Computed values

Within HSE06 on r2SCAN geometries, an H atom (of a hydroxyl; nearest O at 0.999 and 1.59 Å; its O has In at 2.05 Å (which has 5 O), In at 2.15 Å (6 O)) at an O vacancy holding two H (charge +2; as one H on metal and a hydroxyl; the missing O was bonded to 3 In and 1 Zn; nearest metals Zn at 1.7 Å, In at 2.2 Å, In at 2.3 Å, In at 2.5 Å and Zn at 3.0 Å) in non-crystalline InGaZnO4 (remark: such values missed their lab check, which had only other elements; a learned potential made the glass) is found to have a ²H quadrupolar coupling constant (C_Q) of 0.191 MHz and an asymmetry parameter of the nuclear quadrupole interaction of 0.13.